Calculations on trigonal GaAlP2 in P3m1, trigonal with PBEsol yield a cell volume per atom of 20.3 A^3/atom.
With HSE06, we obtain for trigonal Ac2Se2Te in P-3m1, trigonal a cell volume per atom of 35.8 A^3/atom.
With HSEsol+SOC, we obtain for orthorhombic BaAsF in Cmcm, orthorhombic ((001) biaxial strain, ε = -2%) a cell volume per atom of 22.6 A^3/atom.
With mBEEF, we obtain for tetragonal In4GaAs5 in I-4, tetragonal a cell volume per atom of 27.5 A^3/atom.